DFT results

SrCa2Ga2As4 (C2/m) was studied in r²SCAN (remark: doubtful: the gap is so narrow that the bands may be crossed or inverted), where its calculated E_g equals 0.12 eV. Zn2Mg3Te5 (I-4m2) was studied in PBE0, where its calculated E_g equals 3.19 eV. BaNiF6 (R-3m) (+1% uniaxial strain along [1-100]) was studied in HSE06, where its calculated E_g equals 3.89 eV. Within HSE06, Zn2MgS2Te (Imm2) (under uniaxial strain of -2.4% in the [100] direction) is found to have a calculated E_g of 1.87 eV. Co3InN (Pm-3m) was studied in r²SCAN, where its calculated E_g equals 0.00 eV. Al2GaInP4 (Amm2) was studied in LAK, where its calculated E_g equals 2.09 eV. Within r²SCAN, Ga2Ag2GeO6 (C2/m) (6 GPa) is found to have a calculated E_g of 1.57 eV. HgZn3Te4 (R3m) was studied in HSE06, where its calculated E_g equals 1.23 eV. Rh2Ga2Ge (P-3m1) (on the lattice of Co2Ga2Ge) was studied in r²SCAN, where its calculated E_g equals 0.00 eV. Hf3TeS2H3Br3 (Cm) was studied in HSE06+D3, where its calculated E_g equals 2.69 eV. Co2ZnMg2O5 (Imm2) was studied in HISS, where its calculated E_g equals 3.58 eV. PtCu2Fe (P4/mmm) was studied in PBEsol, where its calculated E_g equals 0.00 eV. AuK5As2 (R-3m) was studied in LDA, where its calculated E_g equals 0.52 eV. Within HSE06, GaHfCo2 (P4/mmm) (under biaxial strain of +3% in the (001) plane) is found to have a calculated E_g of 0.00 eV. Within PBEsol, In2LiPd (Fm-3m) is found to have a calculated E_g of 0.00 eV. Within HISS, SnZn2AuNa (I4mm) (lattice parameters set to SrAuZn2Sn values) is found to have a calculated E_g of 0.00 eV. KRbSe (Pnma) was studied in mBEEF, where its calculated E_g equals 2.81 eV. Within WC, Sr3PtO4 (I4/mmm) is found to have a calculated E_g of 1.82 eV. RuHf3 (Immm) was studied in HSE06, where its calculated E_g equals 0.00 eV. Within HSE06, YBS3 (C2/m) (+2.25% biaxial strain in the (001) plane, other dimensions held) is found to have a calculated E_g of 2.39 eV. Within HISS, InAg2Sm (I4/mmm) is found to have a calculated E_g of 0.00 eV. Within rVV10, In2Y2Se5S (Cm) (under uniaxial strain of -4.5% in the [001] direction) is found to have a calculated E_g of 0.28 eV. Cd2K2OSe2 (C2/m) (under biaxial strain of -3% in the (010) plane) was studied in evGW@r2SCAN, where its calculated E_g equals 2.92 eV. GaIn4P2Sb3 (R3m) was studied in optB88-vdW, where its calculated E_g equals 0.00 eV. Zn2SnMg2O5 (R3m) was studied in HSE06, where its calculated E_g equals 0.00 eV. Within PBEsol, WGeO4 (I41md) is found to have a calculated E_g of 0.00 eV. Within PBEsol, SnZn2Pb4Te7 (R3m) is found to have a calculated E_g of 0.00 eV. Within HLE17, lead oxalate (C2/c) (lattice parameters set to SnC2O4 values) is found to have a calculated E_g of 3.58 eV. PtSn2NbS8 (P2/m) was studied in HSE12s, where its calculated E_g equals 0.00 eV. Within LDA, gallium oxide (R-3) is found to have a calculated E_g of 2.76 eV. Experimentally, Ga2O3 (C2/m) has a band gap of 4.8 eV (approximate). CaSrS2 (R-3m) (under biaxial strain of +1% in the (10-10) plane) was studied in HSE06, where its calculated E_g equals 3.41 eV. BeZn3Se3Te (R3m) was studied in GW (G₀W₀@r2SCAN), where its calculated E_g equals 2.10 eV.